r2SCAN meta-GGA predicts that a Zn atom (bonded to 4 O; 3.26 Å from the defect) at an O vacancy (charge +2; the missing O was bonded to 1 Ga and 3 Zn; nearest metals Ga at 2.1 Å, Zn at 2.2 Å, Zn at 2.3 Å, Zn at 2.7 Å and Zn at 3.2 Å) in amorphous In-Ga-Zn oxide (In:Ga:Zn = 2:1:2) (remark: such values missed their lab check; a learned potential made the glass; includes a lasting rearrangement of the glass) has a ⁶⁷Zn quadrupole coupling C_Q (eQV_zz/h) of 23.6 MHz and a η$_{Q}$ of 0.51.

PBEsol ΔSCF on r²SCAN+rVV10 geometries predicts that a surface Ti atom (bonded to 8 Si, and to O of the adsorbate; 0.1 Å above the adsorbate-free surface's top heavy atom; one of 2 alike) beside reacted MoO2Cl2 (split into ClMoO2 (on Si and Ti) and Cl (on Ti)) on bare C54-TiSi2(001) (coverage 0.64 per nm²) (remark: its lab check passed, but had no case like this; the thin slab distorts; the surface is metastable, as it has a lower form; other products may be lower) has a titanium 2p3/2 core-electron binding energy shift (ΔCEBE) from the same level in the substrate of 0.78 eV.

r²SCAN on r²SCAN+rVV10 geometries predicts that a surface O atom (bonded to H and Si, and to Hf of the adsorbate; level with the adsorbate-free surface's top heavy atom) beside the adsorbed product of the step O-Hf(NEtMe)3* + tBuOH → O-Hf(NEtMe)2(OtBu)* + HNEtMe (earlier: Hf(NEtMe)4 binds at O-H and loses NEtMe as HNEtMe) on (101) surface of α-cristobalite SiO$_{2}$ with a single-silanol density of 4.9 nm⁻² (0.61 nm⁻² coverage) (remark: the product may have lower forms) has a ground-state Bader charge of O of -1.48 e and a q$_{Bader}$(O) with the core hole (hole charge included) of -0.92 e.

r²SCAN on r²SCAN+rVV10 geometries predicts that Fe in place of Ti paired with a vacancy of O at the head-to-tail 90° domain wall on (101) in tetragonal PbTiO3 (charge +1, defect at (0.5, 0.5, 0.5) and (0.5, 0.5, 1) of the non-polar parent's cell, one defect per 89 Å² of wall) (remark: not checked against measurements; the periodic cell distorts the wall's potential step; uncorrected for its images' field, which can attract the wall) has a defect–wall interaction energy, with attraction counted as positive of 0.109 eV and an abs(E$_{domain}$ 1 − E$_{domain}$ 2) of the defect of 0.504 eV.

PBE0-D3(BJ)//ωB97X-D3(BJ) gives the O$_{2}$CH⁺ (rearranged structure) + SiF$_{3}$⁻ ion-pair channel of electron collisions with SiF$_{3}$(O$_{2}$CH) in the gas phase (remark: not checked against measurements) a thermochemical onset at 0 K of 10.49 eV.

r²SCAN+rVV10 gives the band of the antisymmetric deformation of CH3 bonded to N (the lower in wavenumber of 2 such; 2 modes per cell) at the reacting site after the step SiMe3(NMe2) → SiMe3* + NMe2* on clean monoclinic HfO$_{2}$(-111) surface (cell covering 1.3 square nanometres) (remark: not checked against measurements; the product may have lower forms) an IR band intensity per simulation cell (electric field along the surface normal) of 3.9 km/mol.

optB88-vdW//r²SCAN+rVV10 predicts that (1,3-cyclohexadiene)(p-cymene)ruthenium adsorbed on a full inhibitor layer of acetylacetone (enol) (bound by Hacac → C5H7O2* + ½ H2; 2.5 per nm²) on bare Ru(0001) slab (cell footprint 1.57 nm²) (remark: not checked against measurements) has an E$_{ads}$ of the molecule (negative = bound) of -1.23 eV.

r²SCAN+rVV10 predicts that dichlorodimethylsilane adsorbed on bare W(110) slab (cell footprint 1.13 nm²) has a nearest-neighbor distance from the molecule's Cl to surface W of 2.73 Å and a net molecular charge in the adsorbed state (Bader partitioning) of -0.06 e.

PBE0-D3(BJ)//ωB97X-D3(BJ) gives the gas-phase dissociative electron attachment e⁻ + ZnEt2(NH3) → ZnEt(NH3) + C2H5⁻ (remark: not checked against measurements) a thermochemical onset at 0 K of 3.13 eV.

harmonic transition-state theory on optB88-vdW//rev-vdW-DF2 gives the reaction MoO2(NH2)* → MoO2(NH)* + H* on Mo/N-terminated β-Mo2N(001) (remark: the same calculation in rev-vdW-DF2 missed its lab check on barriers) a decadic logarithm of the forward rate coefficient in s⁻¹ at 200 °C of 1.1, a decadic logarithm of the forward rate coefficient in s⁻¹ at 300 °C of 3.2, a decadic logarithm of the forward rate coefficient in s⁻¹ at 400 °C of 4.8 and a lg(k$_{rev}$/s⁻¹) at 300 °C, site-normalised, unit coverages of 2.8.

CCSD(T)//ωB97X-D3(BJ) predicts that the gas-phase dissociative electron attachment e⁻ + SiH3(OSiMe3) → SiH2(OSiMe3) + H⁻ (remark: not checked against measurements) has a thermochemical onset at 0 K of 3.23 eV.

B2GP-PLYP-D3(BJ)//ωB97X-D3(BJ) predicts that the gas-phase dissociative electron attachment e⁻ + Si(vinyl)Cl3 → SiCl3 + C2H3⁻ (remark: not checked against measurements) has a thermochemical onset at 0 K of 3.68 eV.